ωB97X-D3(BJ) gives gaseous PMe⁻ (doublet, anion of: methylphosphorus) a P-C distance of 1.890 Å.